Calculations on O substituting for C (site 1 of 2) in Hf8C4N in R-3m (1 in 8) with r2SCAN+D3(BJ)-ATM yield an electronic density of states near the Fermi level (within about 0.4 eV) of 0.344 states/eV per atom.

Calculations on MgAgInSeS2 in Cm with LDA yield a calculated VBM–CBM gap of 0.36 eV.

Calculations on the Ta-V-W compound Ta3VW4 in P4/mmm, tetragonal with r2SCAN+D3(BJ)-ATM+SOC yield an electronic density of states near the Fermi level (within about 0.2 eV) of 0.758 states/eV per atom.

With r²SCAN, we obtain for Cu4 Mn1 Se1 Te3 in Cm, monoclinic an electronic density of states near the Fermi level (within about 0.4 eV) of 0.463 states/eV per atom, a spin polarisation in the vicinity of the Fermi level of 25.79 %, a largest on-site spin moment of 3.994 μ_B and a mixing energy relative to Cu4MnSe4 and Cu4MnTe4 in the I-42m structure of 4.232 meV atom⁻¹.

Calculations on a (110)-oriented surface of Ti-V-Pt compound TiV4Pt5 in P4/mmm, tetragonal (7.6 Å thick film) with PBEsol yield an electronic density of states near the Fermi level (within about 0.2 eV) of 1.302 states/eV per atom.

Calculations on Pt3AuSb8 (platinum gold antimonide) in R-3, rhombohedral with HSE06 yield an electronic density of states near the Fermi level (within about 0.4 eV) of 0.257 states/eV per atom.

With MACE-MPA-0 (machine-learned potential), we obtain for a (001)-oriented surface of AgCuO2 (silver copper oxide) in P21/c, monoclinic (4.8 Å thick film) a surface energy γ of 0.67 J/m^2.

With r²SCAN, we obtain for a (11-20)-oriented surface of Ir-Pt compound Ir3Pt in R-3m, rhombohedral (5.5 Å thick film) an average nearest-neighbor distance of 2.551 Å, a geometric slab thickness excluding atomic radii of 4.051 Å and a shortest interatomic distance of 2.523 Å.

With r²SCAN, we obtain for the Y-Sc-Ag compound YScAg4 in P4/mmm, tetragonal an a of 3.617 Å, a lattice constant c of 9.114 Å, a D_calc of 7.871 g/cm3, an average nearest-neighbor distance of 2.933 Å and a shortest interatomic distance of 2.907 Å.

Calculations on neutral antisite Ge on the Si sublattice (site 3 of 5) in ordered SnSi2.5Ge2.5C in P1, triclinic (28-atom supercell, referenced to the pure elements) with HSE06 (remark: doubtful: it includes the strain energy of another functional's geometry) yield a defect formation enthalpy ΔHf of 0.29 eV.

Calculations on a neutral C vacancy (site 2 of 2) in C1 N1 Nb2 in P-6m2, hexagonal (48 atoms/cell) with r²SCAN yield an average displacement of first-nearest-neighbor atoms away from the defect site of 0.060 Å and a maximum atomic displacement in the host lattice of 0.060 Å.

With r²SCAN, we obtain for TiTaN (titanium tantalum nitride) in P4/nmm, tetragonal a mean atomic volume of 12.7 Å3/atom.

With HSE06, we obtain for Ge at the C position (site 2 of 3) in Zr4Ta2C5 (zirconium tantalum carbide) in C2/m, monoclinic (1 out of 15) an electronic density of states near the Fermi level (within about 0.4 eV) of 0.243 states/eV per atom.

Calculations on ScNi2Au in P4/mmm with M06-SX (remark: doubtful) yield an electronic density of states near the Fermi level (within about 0.4 eV) of 0.175 states/eV per atom.

Calculations on a (11-20)-oriented surface of Mg-Pd-Al compound Mg3Pd4Al2 in P-3m1, trigonal (8.7 Å thick film) with SevenNet-0 (machine-learned potential) yield a surface energy γ of 1.00 J/m^2.

With PBEsol, we obtain for a (001)-oriented surface of strontium nickelate (SrNiO3) in Pnma, orthorhombic (5.3 Å thick film) a surface energy γ of 0.79 J/m^2.